{"compound": "K3TlCu2F9", "space_group": "C2", "method": "r²SCAN+U", "abs(m_spin) on Tl (SOC) [μB]": 0.16, "abs(m_spin) on Cu (SOC) [μB]": 0.73}
{"compound": "Ta2CoIr5", "space_group": "Amm2", "method": "r²SCAN", "abs(m_spin) on Co (SOC) [μB]": 1.55}